Compound & Space group & System & Theory & Result \\
\hline
Rb2YBiTe4 & P2/m & - & r²SCAN+rVV10 & theoretical band gap Eg 1.93 eV \\
ZnMnSnO4 & P4122 & - & r²SCAN+U & Vzz(Zn) 1.97 ×10²¹ V/m²; Zn quadrupolar asymmetry parameter ηQ 1; modulus of the zinc nuclear quadrupole coupling e²Qq/h 5.80 MHz; highest nuclear quadrupole resonance frequency of zinc 1.54 MHz; Vzz(Mn) -1.28 ×10²¹ V/m²; Mn quadrupolar asymmetry parameter ηQ 0.68 \\
SrEuCu2Sn4 & Amm2 & Mössbauer signal from 119Sn nuclei & r2SCAN meta-GGA & average Mössbauer isomer shift (IS) referenced to CaSnO3 or SnO2 1.95 mm/s \\
La2NiPt6B & R-3m & - & r2SCAN meta-GGA & density of states at the Fermi level 0.39 per eV per atom \\
LaZnAl & Pnma & - & r2SCAN meta-GGA & unscreened Drude plasma energy 2.21 eV; smallest eigenvalue of the unscreened plasma frequency tensor 2.12 eV; lowest plasmon energy 12.57 eV; opaque-surface solar absorptance α_sol 41 %; luminous transmittance T_lum for a 10 nm thin film 18 %; spectral width of the hyperbolic regime 0.00 eV \\
Rb3OsO4(OH)2 & P21/m & - & r2SCAN meta-GGA & cohesive energy with SOC 4.11 eV per atom \\
C18H22N4O6 & P-1 & - & r²SCAN+rVV10 & elastic stiffness constant C11 33.1 GPa; elastic stiffness constant C12 5.2 GPa; elastic stiffness constant C13 12.4 GPa; elastic stiffness constant C22 23.9 GPa; elastic stiffness constant C23 15.7 GPa; elastic stiffness constant C33 25.9 GPa \\
Cu2InSnS4 & I-42m & - & r2SCAN meta-GGA & wavelength at the reflectance minimum 600 nm; reflectance at the dip minimum 17 % \\
LiMg2ReH6 & R-3m & - & r²SCAN shifted to the HSE06 gap & zero-frequency electronic refractive index 2.26; electronic dielectric constant 5.09; RI at 589 nm 2.38; double refraction at long wavelengths 0.178; birefringence Δn at 589 nm 0.231; Abbe value 12 \\
Mn6NiPdN2 & P4/mmm & - & r2SCAN meta-GGA & mean Mn Bader volume 11.0 Å^3; mean Ni Bader volume 16.1 Å^3; mean Pd Bader volume 20.5 Å^3; mean N Bader volume 9.4 Å^3 \\
Rb2LiPuF6 & Fm-3m & - & r²SCAN+U & mean Rb Bader volume 24.6 Å^3; mean Li Bader volume 3.1 Å^3; mean Pu Bader volume 18.0 Å^3; mean F Bader volume 15.7 Å^3 \\
YPt3B & P21/m & - & r2SCAN meta-GGA & real dielectric function ε1(633 nm) -0.20; Im(ε) at 633 nm 21 \\